Calculated properties

Q: What does harmonic transition-state theory on optB88-vdW//rev-vdW-DF2 give for CH3NH2(ads) → CH3NH(ads) + H(ads) on the W(110) surface (remark: the same calculation in rev-vdW-DF2 missed its lab check on barriers)?
A: The log10 kf(200 °C) in s⁻¹ is 4.9, the log10 kf(300 °C) in s⁻¹ is 6.2, the log10 kf(400 °C) in s⁻¹ is 7.2, the log10 of the reverse rate coefficient in s⁻¹ per surface site at 300 °C, for unit coverages of the reacting species is -1.5 and the log10 of the reaction probability per gas-surface collision at 300 °C is 0.0.

Task: estimate the harmonic transition-state theory on RPBE//rev-vdW-DF2 result for the dissociation of adsorbed CH2NCCH into adsorbed CHCNCH and H on the Al/Co-terminated CoAl(110) surface.
Answer: log10 kf(200 °C) in s⁻¹ 10.3, log10 kf(300 °C) in s⁻¹ 10.8, log10 kf(400 °C) in s⁻¹ 11.3, log10 of the reverse rate coefficient in s⁻¹ per surface site at 300 °C, for unit coverages of the reacting species 5.1 and log10 of the reaction probability per gas-surface collision at 300 °C 0.0

Task: estimate the HSE06 on r2SCAN geometries result for an O atom (neighbours Zn at 1.98 Å (which has 4 O), In at 2.05 Å (5 O), In at 2.05 Å (2 O); 3.23 Å from the defect) at an O vacancy holding one H (charge 0; as H on metal; the missing O was bonded to 2 In and 1 Ga; nearest metals Ga at 1.8 Å, In at 2.0 Å, In at 3.0 Å, Zn at 3.1 Å and In at 3.8 Å) in low-density a-InGaZnO4 (ρ = 4.75 g/cm³) (remark: not checked against measurements; a learned potential made the glass; this form is never the stable one in HSE06).
Answer: isotropic component of the ¹⁷O hyperfine tensor -52.9 MHz, principal ¹⁷O hyperfine coupling constant of smallest magnitude -31.8 MHz, ¹⁷O hyperfine principal value (intermediate in magnitude) -33.4 MHz and principal value of A(¹⁷O) with the largest magnitude -93.6 MHz

Q: What does r2SCAN ΔSCF on r2SCAN+rVV10 geometries give for a surface Si atom (bonded to Cl and 2 Si, and to Cl of the adsorbate; 2.0 Å below the adsorbate-free surface's top heavy atom) beside reacted Cl2 (split into 2 × Cl (on Si)) on Si(100)-(2×1), with one Cl on each dimer atom (coverage 0.85 per nm²) (remark: other products may be lower)?
A: The BE(Si 2p3/2) relative to E_vac of the surface prior to adsorption (single-line experimental calibration) is 106.65 eV, the ΔEB(Si 2p3/2) relative to the substrate line is 1.72 eV, the initial-state term of ΔEB(Si 2p3/2) relative to the substrate line is 1.28 eV and the Si 2p3/2 XPS shift due to final-state effects, measured from the substrate's own peak is 0.44 eV.

Q: What does r2SCAN+rVV10 give for the reaction RuCp2 → C10H9Ru* + H* (by C-H scission, with the H going to the surface's N; RuCp2 = bis(cyclopentadienyl)ruthenium) on clean (100) surface of TiN (1.16 nm² surface unit cell) (remark: this method missed its lab check on barriers)?
A: The activation energy from the adsorbed state is 1.00 eV and the ETS relative to the separated reactants is 0.24 eV.

Q: What does rev-vdW-DF2 give for the band of the bend of OH bonded to Si (the 3rd highest in wavenumber of 3 such; one mode per cell) at the reacting site after the step O-H* + Hf(NEtMe)4 → O-Hf(NEtMe)3* + HNEtMe on amorphous SiO2 with 4.1 OH per nm² (1.5 nm² cell) (remark: such values missed their lab check in r2SCAN+rVV10; one small patch, and a learned potential made the glass; the product may have lower forms)?
A: The harmonic vibrational frequency is 1059 cm⁻¹.

Q: What does HSE06-D3(BJ)//r2SCAN+rVV10 give for the reaction O-H* + Hf(NEtMe)4 → O-Hf(NEtMe)3* + HNEtMe (first ligand exchange) on hydroxylated monoclinic ZrO2(-111), with 4.5 bridging OH per nm² (1.33 nm² cell) (remark: not checked against measurements)?
A: The reactant adsorption energy (negative if bound) is -2.46 eV, the reaction energy with both reactants and products at infinite separation is -2.64 eV, the ΔE_rxn from the separated reactants to the separated products, at the most favourable site found is -3.52 eV, the reaction energy ΔE, separated reactants → adsorbed products (before desorption) is -3.08 eV and the energy cost of desorbing the gaseous product from the surface is 0.44 eV.

Q: What does r2SCAN give for an O atom (neighbours Ga at 1.80 Å (which has 4 O), Ga at 1.89 Å (5 O), Ga at 1.94 Å (3 O); 3.1 Å from the defect) at an O vacancy holding one H (charge -1; as H on metal; the missing O was bonded to 2 Ga and 2 Zn; nearest metals Ga at 1.5 Å, Ga at 1.6 Å, Zn at 1.9 Å, Zn at 2.4 Å and Zn at 2.9 Å) in amorphous ternary oxide containing gallium and zinc in a mole ratio of 1 to 1 (remark: not checked against measurements; a learned potential made the glass; metals trap two of the electrons, and in HSE06 such forms are almost never as stable as charge +1; without the cell's charged background, about 0.2 eV higher per unit of positive charge; with the core hole its sign may differ)?
A: The initial-state O 1s core-level shift (CLS) from the mean O binding energy in the defect-free film is -0.85 eV and the initial-state O 1s core-level binding energy shift relative to the same atom in the defect-free structure is -0.41 eV.